Computed values

Compound	Symmetry	System	Theory	Remark	Result
orthorhombic aluminum phosphide	Cmc21, No. 36	-	LDA	-	volume 20.0 Å³ per atom
tetragonal Ta2Se	P4/nmm, No. 129	-	rVV10	-	lowest optical phonon at the zone centre (negative if imaginary) 43.45 cm⁻¹
tetragonal La2Co4ZnGe3	P-4m2, No. 115	-	r²SCAN	-	formation energy -0.36 eV per atom
tetragonal SrNi2Si2N	I4/mmm, No. 139	uniaxial [100] strain of +1%	PBEsol	without LO-TO splitting	highest zone-center phonon 944 cm⁻¹
tetragonal LaBiO2Br2	P4mm, No. 99	-	PBEsol	-	bulk modulus 46 GPa
HfTeSe	C2/m	-	MS2	doubtful: it includes the strain energy of another functional's geometry	energy of mixing from HfSe2 and HfTe2 in the P-3m1 structure 4.602 meV/atom
BeCN2	I-42d	at 6 GPa	r²SCAN0	-	calculated band gap 6.70 eV
trigonal InAuNiSn	P3m1, No. 156	-	PET-OMat-S (machine-learned potential)	-	elastic constant C44 38.27 GPa; Poisson's ratio (Hill average) 0.349; longitudinal speed of sound in a polycrystal 3.513 km/s; transverse speed of sound in a polycrystal 1.690 km/s; elastic Debye temperature 207.7 K
monoclinic La3SbBiAs	C2/c, No. 15	at 2 GPa	r²SCAN+SOC	-	volume 32.8 Å³ per atom
CrNi5	Cmmm	-	PBEsol	-	formation energy -0.01 eV per atom
tetragonal ordered ZnSn0.5Si0.5P2	I-4, No. 82	-	MACE-MPA-0 (machine-learned potential)	-	bulk modulus 75 GPa
tetragonal Ta2NbMo3	P4/mmm, No. 123	-	r²SCAN	-	density of states within about 0.2 eV of the Fermi level 0.627 states/eV per atom; Drude plasma energy (mean over directions) 7.774 eV; Drude plasma energy (in the basal plane) 7.998 eV; Drude plasma energy (along c) 7.306 eV; resistivity times mean free path, ρλ (mean over directions) 7.158 10⁻¹⁶ Ω m²; resistivity times mean free path, ρλ (in the basal plane) 6.827 10⁻¹⁶ Ω m²